Calculated properties

Co2Pt2Ni3 (1 0 0) [C2/m, monoclinic], 8.0 Å thick film | HSE12s | density of states within about 0.2 eV of the Fermi level 0.269 states/eV per atom | spin polarisation near the Fermi level -28.94 % | largest spin moment on one atom 2.579 μB
TiTa2NbC4 (1 1 0) [P4/mmm, tetragonal], 11.0 Å thick film | r2SCAN+SOC | density of states within about 0.2 eV of the Fermi level 0.389 states/eV per atom
ScRh4Ga3 (10-10) [R-3m, rhombohedral], 5.0 Å thick film | HSEsol | density of states within about 0.2 eV of the Fermi level 0.388 states/eV per atom
Zn2Al3 [P-3m1, trigonal] | r²SCAN | density of states within about 0.2 eV of the Fermi level 0.338 states/eV per atom
PdGaAl [I4mm], (100) surface, 10.0 Å film | r2SCAN+D3(BJ)-ATM | density of states within about 0.2 eV of the Fermi level 0.230 states/eV per atom
YHfP2 [R-3m], (11-20) surface, 5.7 Å film | r²SCAN | density of states within about 0.2 eV of the Fermi level 0.357 states/eV per atom
Cu8Ge (1 0 0) [I4/mmm, tetragonal], 15.3 Å thick film | LDA | density of states within about 0.2 eV of the Fermi level 0.283 states/eV per atom
CrIr (11-20) [P-6m2, hexagonal], 12.0 Å thick film | GGA-PBEsol | density of states within about 0.2 eV of the Fermi level 1.032 states/eV per atom
EuNiGe3 [I4mm, tetragonal] | HSE | density of states within about 0.2 eV of the Fermi level 0.264 states/eV per atom | spin polarisation near the Fermi level 3.58 % | largest spin moment on one atom 6.912 μB
BaPt2Al2 (1 0 0) [P4/nmm, tetragonal], 6.6 Å thick film | rev-vdW-DF2 (remark: doubtful) | density of states within about 0.2 eV of the Fermi level 0.395 states/eV per atom
ZrCuGa (0 1 0) [Pnma, orthorhombic], 4.1 Å thick film | HSE | density of states within about 0.2 eV of the Fermi level 0.601 states/eV per atom
Mg8In3 (1 1 0) [C2/m, monoclinic], 8.1 Å thick film | r²SCAN | density of states within about 0.2 eV of the Fermi level 0.433 states/eV per atom
Hf5MoN6 (10-10) [P-62m, hexagonal], 13.8 Å thick film | rev-vdW-DF2 | density of states within about 0.2 eV of the Fermi level 0.431 states/eV per atom
AuCuNi3Sn2 (0 1 0) [Cm, monoclinic], 3.9 Å thick film | r²SCAN | density of states within about 0.2 eV of the Fermi level 0.904 states/eV per atom
AgAuSn (1 1 0) [F-43m, cubic], 6.8 Å thick film | rVV10 | density of states within about 0.2 eV of the Fermi level 0.470 states/eV per atom
NbPt4Pd2, (110)-oriented film, ~11 Å thick, indexed on the ordered crystal's axes, outermost Pd replaced by Au | r²SCAN | density of states within about 0.2 eV of the Fermi level 0.628 states/eV per atom
BaAgBi (11-20) [P-6m2, hexagonal], 12.2 Å thick film | LDA | density of states within about 0.2 eV of the Fermi level 0.162 states/eV per atom
CoSn4 [P4/nbm, tetragonal] | OFR2 | density of states within about 0.2 eV of the Fermi level 0.424 states/eV per atom
ScCuIn [P-62m] | r²SCAN | density of states within about 0.2 eV of the Fermi level 0.359 states/eV per atom
YbAu3 [Pmmn, orthorhombic] | HSE (remark: doubtful) | density of states within about 0.2 eV of the Fermi level 0.314 states/eV per atom
MgScPd4Sn2 (11-20) [R-3m, rhombohedral], 4.6 Å thick film | GGA-PBEsol | density of states within about 0.2 eV of the Fermi level 0.594 states/eV per atom
Sr2IrO3, (100)-oriented film, ~7 Å thick, indexed on the ordered crystal's axes, outermost Ir replaced by Cu | optB88-vdW | density of states within about 0.2 eV of the Fermi level 0.262 states/eV per atom
Zn3Al (11-20) [R-3m, rhombohedral], 8.4 Å thick film | r²SCAN | density of states within about 0.2 eV of the Fermi level 0.291 states/eV per atom
CuZnOS [P3m1, trigonal] | vdW-DF2 | density of states within about 0.2 eV of the Fermi level 0.436 states/eV per atom | mean Fermi velocity 3.442 10⁵ m/s
CoCu3In6 (11-20) [P3m1, trigonal], 6.7 Å thick film | r2SCAN+rVV10 | density of states within about 0.2 eV of the Fermi level 0.528 states/eV per atom
Nb2Ru (10-10) [P-3m1, trigonal], 7.8 Å thick film | AM05 | density of states within about 0.2 eV of the Fermi level 1.003 states/eV per atom
ZrTiTe4 [C2/m, monoclinic], 2D slab, 1 monolayer | rev-vdW-DF2 (remark: doubtful) | density of states within about 0.2 eV of the Fermi level 0.374 states/eV per atom
MnRuCoGa [F-43m], (110) surface, 6.1 Å film | r²SCAN | density of states within about 0.2 eV of the Fermi level 0.616 states/eV per atom | spin polarisation near the Fermi level 13.13 % | largest spin moment on one atom 3.805 μB
MoAs2 (1 0 0) [Cmc21, orthorhombic], 9.7 Å thick film | r²SCAN | density of states within about 0.2 eV of the Fermi level 0.677 states/eV per atom
Ca6Pd2Ge (10-10) [P-62m, hexagonal], 6.7 Å thick film | r2SCAN+SOC | density of states within about 0.2 eV of the Fermi level 0.869 states/eV per atom
FeCo3Ga2 [P4/mmm, tetragonal] | HSE | density of states within about 0.2 eV of the Fermi level 0.300 states/eV per atom | spin polarisation near the Fermi level -10.60 % | largest spin moment on one atom 3.278 μB
LuSn2 (0 0 1) [Cmcm, orthorhombic], 10.6 Å thick film | BEEF-vdW | density of states within about 0.2 eV of the Fermi level 0.619 states/eV per atom